Calculated properties

C8H12O4 (P-1) / r2SCAN+D3(BJ) / min. optical phonon freq. at Γ (imag. as negative): 83.77 cm-1
Fe<sub>3</sub>TiHfAs<sub>2</sub> (R3m, rhombohedral) / HSE06 / lattice parameter along the a axis: 4.018 Å / unit-cell parameter c: 19.89 Å / density: 9.741 g/cm³ / average nearest-neighbor distance ⟨d<sub>NN</sub>⟩: 2.442 Å
CdZnGeSe4 (I-4) / PBEsol+D3 (remark: doubtful) / orientationally averaged effective hole mass (harmonic average): 0.285 mₑ
Cd<sub>2</sub>GeO<sub>4</sub> (Pbam, orthorhombic) / LDA (remark: doubtful: it includes the strain energy of another functional's geometry) / formation energy: -1.7 eV/atom
TiTaCo2Al4 (Pmm2), -0.75% biaxial strain in the (010) plane / PET-OMat-S (machine-learned potential) / cell volume per atom: 14 A^3/atom
AlCsTe<sub>2</sub> (C2/c, monoclinic) / r2SCAN / m<sub>e</sub>*: 0.70 mₑ
Ca2Ti2SnO8 (C2/m), +3% uniaxial strain along [001] / r2SCAN+D3(BJ)-ATM (remark: doubtful) / orientationally averaged effective hole mass (harmonic average): 2.650 mₑ
Zn<sub>2</sub>RuTi<sub>3</sub> (P4/mmm, tetragonal) / PBEsol / calculated band gap E<sub>g</sub>: 0.0 eV
La2FeGaC (P4/mmm) / HSE06 / electronic density of states near the Fermi level (within about 0.2 eV): 0.531 states/eV per atom / near-E<sub>F</sub> spin polarization: -2.93 % / max. atomic spin moment m<sub>s</sub>: 2.845 μB
Pb<sub>3</sub>Au<sub>2</sub> (P6<sub>3</sub>/mmc, hexagonal), (0001) biaxial strain, ε = -0.5% / vdW-DF / cell volume per atom: 30 A^3/atom
NiAs-type MgTe, (0001) biaxial strain, ε = +4.5% / TASK / orientationally averaged effective hole mass (harmonic average): 0.374 mₑ
In<sub>5</sub>Ni<sub>2</sub>Zr (I4/mmm, tetragonal) / PET-OMat-S (machine-learned potential) / cell volume per atom: 19 A^3/atom
Hg4SSeTe2 (I-4), +2.4% biaxial strain in the (100) plane, other dimensions held / r2SCAN / energy relative to the unstrained structure: 10.16 meV per atom / ⟨σ<sub>∥</sub>⟩ (tension positive): 2.081 GPa
Sc<sub>3</sub>AsS<sub>3</sub> (Cm, monoclinic) / PBEsol / min. optical phonon freq. at Γ (imag. as negative): 41.28 cm-1 / absorption edge at α = 10 μm⁻¹: 2.379 eV / reflectance R at λ = 589 nm: 27.62 % / index of refraction at 589 nm: 3.141 / k (589 nm): 0.459 / index of refraction at 193 nm: 1.365
AuTl (Pnma) / HSE06 / Debye temperature Θ<sub>D</sub> from the average sound velocity: 83.45 K
HfCdCu<sub>2</sub>Se<sub>4</sub> (I-42m, tetragonal), uniaxially strained by -0.5% along [001] / HSE06 / lattice parameter along the a axis: 5.891 Å / unit-cell parameter c: 11.39 Å / density: 6.163 g/cm³ / average nearest-neighbor distance ⟨d<sub>NN</sub>⟩: 2.495 Å / shortest Se–X distance (X in the first shell): 2.463 Å / maximum first-shell Se–neighbour separation r<sub>max</sub>: 2.658 Å
RhCo<sub>5</sub>Mo<sub>2</sub> (Amm2, orthorhombic) / PBEsol / total magnetic moment per atom: 0.2 μB/atom
rhombohedral BiBa<sub>2</sub>SbO<sub>6</sub>, (0001) biaxial strain, ε = -0.5% / vdW-DF2 / energy relative to the unstrained structure: 0.598 meV per atom / ⟨σ<sub>∥</sub>⟩ (tension positive): -0.988 GPa
NiCoSrP<sub>2</sub> (F222, orthorhombic), I-4m2-type ordering / r2SCAN / calculated band gap E<sub>g</sub>: 0.0 eV
WVSe<sub>2</sub>Te<sub>2</sub> (P-6m2, hexagonal) / PBEsol / total magnetic moment per atom: 0.2 μB/atom
TiRuSb2O8 (Amm2), on the lattice of TiRuBi2O8 / PBEsol / electronic density of states near the Fermi level (within about 0.4 eV): 0.394 states/eV per atom
Ga<sub>5</sub>P<sub>3</sub>As<sub>2</sub> (C2, monoclinic), +3.38% [010]/[001] shear strain / r2SCAN / calculated minimum vertical band gap: 1.593 eV; vs expt.: GaP0.6As0.4 (alloy, F-43m): smallest direct gap = 2.16 eV (polycrystal, 1e+17 carriers per cm³, 300 K, electroreflectance)
tetragonal CdCu<sub>2</sub>GeSe<sub>4</sub>, (001) biaxial strain, ε = -1% / PBEsol / cell volume per atom: 22 A^3/atom
titanite-type CaGe2O5 (C2/c) / vdW-DF-cx (remark: doubtful: it includes the strain energy of another functional's geometry) / formation energy: -2.3 eV/atom